Simulation summary

Formula  Space group  Functional  Result
K3Se2 (potassium selenide)  P-6  hybrid DFT (HSE06)  calculated direct band gap 2.40 eV; calculated density 2.67 g/cm³
Pb3WO6 (lead tungsten oxide)  Pc  hybrid DFT (HSE06)  calculated direct band gap 3.46 eV
strontium tellurite  P6_3mc  DFT-PBE  calculated direct band gap 4.16 eV
potassium tritelluride  Imma  hybrid DFT (HSE06)  calculated direct band gap 0.83 eV